Simulation summary

LAK ΔSCF on r2SCAN geometries gives a Zn atom (with a share of the trapped electrons; neighbours O at 2.03, 2.05 and 2.09 Å; nearest metal In at 2.57 Å; 2.01 Å from the defect) at an O vacancy holding one H (charge -1; as H on metal; the missing O was bonded to 3 In and 1 Zn; nearest metals In at 1.7 Å, Zn at 2.0 Å, In at 2.5 Å, In at 2.7 Å and In at 2.8 Å) in low-density a-InGaZnO4 (ρ = 5.53 g/cm³) (remark: not checked against measurements; a learned potential made the glass; it may ionize in a larger cell; metals trap two of the electrons, and in HSE06 such forms are almost never as stable as charge +1; without the cell's charged background, about 0.2 eV higher per unit of positive charge) a ΔBE(Zn 2p) relative to the Zn mean in the defect-free film of 0.07 eV.